DFT results

* LaH2I in P-3m1, isolated sheet, 1 layer: rev-vdW-DF2 ionization potential 6.15 eV
* NbVO4 in C2/c, (110) facet, 8.8 Å film: HSE12 ionization potential 6.37 eV